Computed values

With HSE06-D3(BJ) on r2SCAN+rVV10 geometries, we obtain for a parallel bilayer of CdCl2 on GaSe in AbbA AbC stacking (sites lettered from the bottom, anions in capitals, strained to a common lattice) (remark: not checked against measurements; sensitive to the layer spacing, which this method didn't relax) a ΔE relative to the AbbA BcA configuration of 79.96 meV per unit cell. Calculations on HfSSe on GaSe with the Se plane at the interface (Se-Hf-S upward), AbbA CaB stacking (sites lettered from the bottom, anions in capitals, strained to a common lattice) with optB86b-vdW (remark: not checked against measurements; sensitive to the choice of valence shells) yield a ΔE relative to the AbbA BcA configuration of 11.72 meV per unit cell and a spacing of the atomic planes bounding the van der Waals gap of 3.210 Å. With r2SCAN+rVV10, we obtain for a parallel bilayer of CdI2-type ZnBr2 on GaSe in AbbA AbC stacking (sites lettered from the bottom, anions in capitals, strained to a common lattice) (remark: not checked against measurements) a ΔE relative to the AbbA BcA configuration of 58.51 meV per unit cell, a spacing of the atomic planes bounding the van der Waals gap of 3.914 Å and an out-of-plane potential difference (top minus bottom, in vacuum) of 24.7 mV. With optB86b-vdW, we obtain for a bilayer of SnSSe (Se-Sn-S from the bottom) on GaSe midway between AbbA BcA and AbbA CaB stacking (sites lettered from the bottom, anions in capitals, strained to a common lattice) (remark: not checked against measurements; sensitive to the choice of valence shells) a ΔE relative to the AbbA BcA configuration of 16.54 meV per unit cell and a spacing of the atomic planes bounding the van der Waals gap of 3.271 Å. Calculations on a parallel bilayer of MgBr2 on GaSe midway between AbbA BcA and AbbA CaB stacking (sites lettered from the bottom, anions in capitals, strained to a common lattice) with optB86b-vdW (remark: not checked against measurements; sensitive to the choice of valence shells) yield a ΔE relative to the AbbA BcA configuration of 12.23 meV per unit cell and a spacing of the atomic planes bounding the van der Waals gap of 3.370 Å.